Task: estimate the AM05 result for TiCrNiAl in F-43m (+2.4% strain applied along the [001] axis).
Answer: magnetic moment per atom 0.28 μ_B/atom

Task: estimate the PBEsol+U result for BaLaV2O5 in P4/mmm.
Answer: magnetic moment per atom 0.53 μ_B/atom

Q: What does LDA give for CrIr3 in Pm-3m ((110)-plane biaxial strain: +0.75%)?
A: The magnetic moment per atom is 0.28 μ_B/atom.

Q: What does PBEsol+SOC give for HfZr2Co6Sn3 in Immm?
A: The magnetic moment per atom is 0.50 μ_B/atom.

Task: estimate the HSE06 result for Mo2Ru3Ni in P-6m2 ([11-20], [1-100] shear strain component = +2.25%).
Answer: magnetic moment per atom 0.16 μ_B/atom

Task: estimate the PBEsol result for CaLa2VO6 in R-3.
Answer: magnetic moment per atom 0.10 μ_B/atom

Task: estimate the MS2 result for TiAu2Cu in P4mm.
Answer: magnetic moment per atom 0.21 μ_B/atom

Task: estimate the r2SCAN result for Sr3CoO6 in C2/m.
Answer: magnetic moment per atom 0.30 μ_B/atom

Task: estimate the r2SCAN+SOC result for B2 NiMn in Pm-3m (+4.5% strain applied along the [111] axis).
Answer: magnetic moment per atom 2.41 μ_B/atom

Task: estimate the PBEsol result for L12 PtNi3.
Answer: magnetic moment per atom 0.59 μ_B/atom
In the lab, it shows a saturation moment per atom of 0.38 μB (Cu3Au type (L1_2), ordered, annealed, ordered; extrapolated to 0 K).

Q: What does HSE06 give for B19 TiAu martensite ((001)-plane biaxial strain: +1%)?
A: The magnetic moment per atom is 0.66 μ_B/atom.

Task: estimate the LDA result for L21 MnFe2Si (-1.5% strain applied along the [001] axis).
Answer: magnetic moment per atom 0.75 μ_B/atom
Measurements on unstrained MnFe2Si (L2_1, Fm-3m) find a saturation moment per atom of 0.6 μB (5 K, bulk, prepared at 900 C).

Q: What does r2SCAN give for HgMn3SeTe3 in P3m1 (remark: not the ground state)?
A: The magnetic moment per atom is 1.88 μ_B/atom.

Q: What does r2SCAN give for Heusler MnCo2Si in Fm-3m ((001)-plane biaxial strain: +1%)?
A: The magnetic moment per atom is 1.25 μ_B/atom.
Experimentally, unstrained MnCo2Si (L2_1 Heusler, Fm-3m) has a saturation moment per atom of 1.25 μB.

Task: estimate the WC result for Ni3Ag in Pm-3m (lattice fixed to that of Ni3In).
Answer: magnetic moment per atom 0.39 μ_B/atom

Task: estimate the HSE06 result for LaCo3Cu2 in P6/mmm.
Answer: magnetic moment per atom 0.71 μ_B/atom